Simulation summary

the deprotonation of aqueous [Y(NH₃)(H₂O)₇]³⁺ to give [Y(NH₃)(OH)(H₂O)₆]²⁺ and H⁺ was studied in ωB97M-V/C-PCM//B3LYP-D4 with no outer waters and a literature proton hydration energy (remark: the same calculation in ωB97M-V/SMD missed its lab check), where its acid ionization constant (pK_a) at 25 °C equals 2.3.

Within HSE06-D3(BJ)//r2SCAN+rVV10, the reaction O-H* + AlEt3 → O-AlEt2* + C2H6 (AlEt3 = triethylaluminium) on methylated a-SiO₂ representing SiOCH, with surface densities of 2.8 nm⁻² for Si-CH₃ and 1.4 nm⁻² for OH (slab cell with a surface area of 1.45 nm²) (remark: not checked against measurements; one patch of a glass that a learned potential made; the slab may have a lower form) is found to have a ΔE, separated reactants → adsorbed products of -2.62 eV, a ΔE_rxn (separated reactants → separated products) of -2.14 eV, a reaction energy from the separated reactants to the separated products, with the surface annealed of -2.38 eV and a ΔE_des (gaseous product) of 0.48 eV.

Within r2SCAN ΔSCF on HSE06 geometries, an O atom (bonded to 3 Hf at 2.06 to 2.22 Å; 1.7 Å from the defect's centre; 2.6 Å into the amorphous HfO2 from the interface) at an O vacancy (charge +2; 4.1 Å into the amorphous HfO2 from the interface) in a stack of all-amorphous HfO₂-on-Al₂O₃ stack (remark: atoms' shifts narrowly missed their lab check; one small model of the interface) is found to have an oxygen 1s binding energy minus its average over the interior of the amorphous HfO₂ lacking the defect of 0.88 eV.

a free pair of neutral manganese and tin atoms (lowest electronic state found, head-on collision, vs. center-of-mass energy) was studied in scalar-relativistic MP2 (remark: not checked against measurements; less sure, as one determinant describes the pair poorly), where its internuclear separation at closest approach for E = 100 eV equals 1.116 angstrom and its internuclear separation at closest approach for E = 300 eV equals 0.852 angstrom.

the reaction MoOCl2* → MoCl2* + O* on Mo(321) was studied in harmonic transition-state theory on rev-vdW-DF2 (remark: this method missed its lab check on barriers), where its log10 of the forward rate constant in s⁻¹ at 200 °C equals 9.2, its log10 of the forward rate constant in s⁻¹ at 300 °C equals 9.8, its log10 of the forward rate constant in s⁻¹ at 400 °C equals 10.3 and its log₁₀(k_−1/s⁻¹), reverse step, per site with θ = 1 for each reacting adsorbate, T = 300 °C equals 5.5.

AlMe2Cl adsorbed on hydroxylated monoclinic HfO2(-111), with 2.3 terminal OH and 2.3 bridging OH per nm² (molecularly adsorbed at 0.76 per nm²) was studied in RPBE-D3//r2SCAN+rVV10 (remark: not checked against measurements), where its adsorption energy referenced to half a gas-phase [AlMe2Cl]2 molecule equals -1.37 eV.

Within DD-r2SCAN, the silicon–vacancy complex (Si_Al–Vac_Al) in alpha-Al₂O₃ (ground-state configuration in each charge state) (remark: not checked against measurements) is found to have a (-/2-) defect level above the top of the valence band of 2.67 eV, a d(ET − EV)/dp, -1/-2 level of 4 meV/GPa and a pressure coefficient of EC − ε(-1/-2) of 46 meV/GPa.

Within transition-state theory on ωB97M-V//PBE0-D3(BJ), the gas-phase reaction SbH2(SMe) → SbH + MeSH (remark: not checked against measurements; the products need a change of spin) is found to have a log10 of the high-pressure-limit rate constant in s⁻¹ at 200 °C of -4.3, a log10 of the high-pressure-limit rate constant in s⁻¹ at 300 °C of -1.2 and a log10 of the high-pressure-limit rate constant in s⁻¹ at 400 °C of 1.0.